Ta3GdO9 (No. 150) | PBE | crystallographic density D_x 7.79 g/cm3 | energy relative to competing phases 48 meV per atom | cohesive energy (E_coh) 7.30 eV atom⁻¹
Ca4OCl6 (No. 186) | r2SCAN | E_f -2.8 eV atom⁻¹
Zn3LiCsSe4 (No. 160) | r2SCAN | crystallographic density D_x 4.89 g/cm3 | energy relative to competing phases 73 meV per atom | cohesive energy (E_coh) 2.88 eV atom⁻¹
Pt3Fe (No. 139) | r2SCAN | computed band gap E_g 0.0 eV